Simulation summary

Within HSEsol, CaLaPt2Ni6B2 (P6/mmm, #191) (remark: doubtful: the average over energy may be far from the value at the Fermi level itself, and can even change the other way) is found to have a density of states within about 0.4 eV of the Fermi energy of 0.229 states/eV per atom. A neutral Ni antisite on the Ge site in Mn2Ni5Ge (Pbam, #55) (32-atom cell) was studied in BEEF-vdW, where its density of states within about 0.4 eV of the Fermi energy equals 0.651 states/eV per atom, its spin polarization ratio near the Fermi energy equals 8.44 %, its total magnetic moment per cell equals 36.94 μ_B and its largest atomic spin magnetic moment equals 3.382 μ_B. Rh6CrReAs8 (Cm, #8) was studied in PBEsol, where its mass per unit volume equals 9.940 g/cm³, its average distance from each atom to its closest neighbor equals 2.433 angstrom, its cell length a equals 11.16 angstrom, its b-axis lattice constant equals 7.120 angstrom, its unit cell dimension c equals 8.255 angstrom and its lattice angle β of the conventional cell equals 132.2 deg. Within TM, Ti2MnRh2AuAlGa (I212121, #24) (remark: doubtful: it includes the strain energy of another functional's geometry) is found to have a Ti2MnRh2AuGa2–Ti2MnRh2AuAl2 mixing energy (P-4m2 endmembers as reference) of -0.396 meV per atom. Within PBEsol, CaRhN (P4/mmm, #123) is found to have a K0 of 116 GPa. Within vdW-DF-cx, the (010) surface of RuIrCo3 (Imm2) (5.3 Å film) is found to have a work function φ of 4.86 eV. A vanadium substitutional on Nb (site 1 of 2) in HfNb2Si2C5 (Cm, #8) (1 in 6) was studied in HSE06 (remark: doubtful: the cell isn't fully relaxed), where its density of states within about 0.4 eV of the Fermi energy equals 0.245 states/eV per atom. RbSnCl3 (P21/m) was studied in PET-OMAD-S (machine-learned potential), where its heat of formation equals -1.44 eV atom⁻¹.